Calculated properties

| formula | symmetry | case | functional | remark | workfunction [eV] |
|---|---|---|---|---|---|
| argentic fluoride(010) slab | #60 | 15.9 Å thick film | r2SCAN | doubtful | 7.41 |
| Sn₂Ir₂Mg | - | film with its surfaces parallel to the (101̄0) planes, thickness t ≈ 12 Å (ordered-cell indices), Pt substitution at the outermost Ir sites | r2SCAN | - | 4.68 |
| Zn₂Au₂Pd₅(001) slab | #12 | 11.3 Å thick film | PBEsol | - | 5.15 |
| WSeTe | - | Ga substituting for W in a sheet, 12.5% Ga | PBEsol | doubtful | 4.93 |
| PdTeI2 | - | S substituting for I (2-fold site) in a sheet, 25% S | vdW-DF3-opt1 | doubtful | 6.15 |
| SnAg(100) slab | #87 | 10.6 Å thick film | LDA | - | 4.41 |
| Ti4CuBi2 | I4/mcm | (101) surface, 8.7 Å film | HSE06 | - | 3.78 |
| Ni₈PtCo₄(100) slab | #12 | 3.9 Å thick film | PBEsol | - | 4.52 |
| AlAgY(112̄0) slab | #187 | 11.4 Å thick film | r2SCAN+D3(BJ)-ATM | doubtful: the cells may differ in a second way, such as a distortion that only some of them made, so their differences needn't come from the stated change | 3.85 |
| Zn₂Pd₈As(001) slab | #71 | 19.7 Å thick film | HSE06 | - | 4.87 |
| TaTi(010) slab | #65 | 8.0 Å thick film | HSE06 | - | 3.20 |
| CuLuAs₂(100) slab | #129 | 3.8 Å thick film | r2SCAN+SOC | doubtful | 4.40 |
| CoRuScP₂(100) slab | #119 | 5.7 Å thick film | PBEsol | - | 4.52 |
| MoW₆(110) slab | #12 | 8.7 Å thick film | LDA | - | 4.82 |
| Ag₂AsS₃(010) slab | #44 | 11.4 Å thick film | HSE06 | - | 5.81 |
| AlZnLa(100) slab | #12 | 7.6 Å thick film | PBEsol | - | 4.06 |